First-principles data

Q: What does r²SCAN give for a neutral Zr_Li center (site 1 of 2) in ZrMnLi₂Se₄ (space group P2/m, #10) (periodic cell with 32 atoms) (remark: not the ground state)?
A: The mean outward shift of the defect site's first shell of neighbours is -0.060 Å and the largest shift of a host atom is 0.170 Å.

Task: estimate the r²SCAN result for AuKSeS (space group I4/m, #87).
Answer: volume 26.4 Å³/atom

Task: estimate the HISS result for the (1 0 0) face of Zn₂MgS₂Te (space group Imm2, #44) (4.0 Å slab).
Answer: calculated band gap 3.34 eV

Task: estimate the r2SCAN+SOC result for Sc₃Y₃AsS₅ (space group Cm, #8).
Answer: volume 20.0 Å³/atom

Task: estimate the r2SCAN+rVV10 result for a Pb_Sn center in L12 SnPd₃ (space group Pm3̄m, #221) (1/8 substitution).
Answer: substitution energy 0.79 eV

Q: What does r²SCAN give for CaSrSb₂O₂Se₃ (space group Cm, #8) (remark: doubtful: the cell and its end members may not have kept one structure)?
A: The energy of mixing from Ca2Sb2O2Se3 and Sr2Sb2O2Se3 in the C2/m structure is 2.851 meV/atom.

Task: estimate the DD-r2SCANH result for a neutral Iᵢ center in PbScIO₆ (space group P312, #149) (periodic cell with 27 atoms).
Answer: calculated gap between filled and empty levels 1.590 eV, net spin moment of the cell 1 μB and largest spin moment on one atom 0.284 μB

Q: What does r2SCAN+D3(BJ) give for a 2D sheet of Pt₂ZrS₆ (space group C2/m, #12) (2 ML)?
A: The cleavage energy is 0.40 J/m2.

Q: What does SevenNet-l3i5+D3(BJ) (machine-learned potential) give for an O_N center (site 2 of 4) in HfAl₆MgN₈ (space group C2/m, #12) (1/16 substitution)?
A: The substitution energy is -1.46 eV.

Q: What does vdW-DF3-opt2 give for a Cu_Pt center (site 2 of 3) in AlZn₃Pt₄Sr₂ (space group P4̄m2, #115) (Cu doping level: 5%)?
A: The density of states within about 0.4 eV of the Fermi level is 0.362 states/eV per atom.

Task: estimate the PBEsol result for a Sn_In center (site 6 of 6) in In₆IrSe₂S (space group P1, #1) (Sn doping level: 16.7%).
Answer: lattice constant a 6.863 Å, lattice constant b 6.696 Å, lattice constant c 7.540 Å, mean distance from the doped site to its 4 nearest neighbours 2.648 Å and change in volume per atom 2.639 %

Q: What does PBEsol give for the (10-10) surface of ZrNiGa (space group P-62m) (5.9 Å film)?
A: The density of states within about 0.2 eV of the Fermi level is 1.078 states/eV per atom.

Task: estimate the r²SCAN result for NiPdCo₅Fe₇ (space group P4mm, #99).
Answer: density of states within about 0.4 eV of the Fermi level 0.635 states/eV per atom, spin polarisation near the Fermi level -59.85 %, shear modulus (Hill average) 80.90 GPa, Young's modulus (Hill average) 212.6 GPa, elastic constant C11 253.2 GPa and elastic constant C12 150.1 GPa

Task: estimate the r²SCAN result for a neutral V_Al center (site 6 of 9) in Al₃NiPt (space group P3m1, #156) (periodic cell with 45 atoms).
Answer: mean outward shift of the defect site's first shell of neighbours -0.049 Å and largest shift of a host atom 0.196 Å

Task: estimate the PBEsol result for the (0 1 0) face of ordered Mg₀.₅Cd₀.₅S (space group Cm, #8) (4.1 Å slab).
Answer: electron affinity 3.63 eV

Task: estimate the HSE06 result for the (0 1 0) face of Bi₃PS₃ (space group P2₁/m, #11) (8.1 Å slab) (remark: doubtful: it includes the strain energy of another functional's geometry).
Answer: surface energy 0.22 J/m2